Simulation summary

Compound & Method & Shortest Rh-Rh distance [Å] \\
\hline
Σ57 (445)[1-10] symmetric tilt grain boundary in fcc Rh & r2SCAN & 2.50 \\